Calculated properties

| Formula | Symmetry | Case | Functional | Remark | Result |
|---|---|---|---|---|---|
| InGaNSb | P3m1 | - | DFT-LDA | - | average volume per atom 20.8 Å3/atom |
| HfTiBr6 | Fm-3m, no. 225 | - | r²SCAN | not the ground state | calculated band-gap energy 0.00 eV |
| A15 V3Al | - | ε_biax = +0.5% in the (001) plane | GGA-PBEsol | - | average volume per atom 13.3 Å3/atom |
| GeSi5 | C222, no. 21 | - | rSCAN | - | average volume per atom 20.5 Å3/atom |
| Tl2ZnF4 | I4/mmm, no. 139 | ε_biax = +2% in the (001) plane | HSE06+BSE | - | median energy of optical excitations 6.625 eV |
| Cu2ZnPbS4 | Ama2, no. 40 | - | MACE-MPA-0 (machine-learned potential) | without LO-TO splitting | highest-frequency Γ mode without LO–TO splitting 283 cm⁻¹ |
| BeCd6S7 | R3, no. 146 | - | r²SCAN | - | elastic constant C13 44.88 GPa; elastic constant C33 107.0 GPa; elastic constant C44 18.33 GPa; VRH Poisson's ratio 0.353; polycrystalline longitudinal sound velocity 4.493 km s⁻¹; transverse wave speed cT in a polycrystalline solid 2.140 km s⁻¹ |
| Li5PO | P4/mmm, no. 123 | - | r²SCAN | - | hole effective mass (harmonic mean over directions) 0.393 m_0 |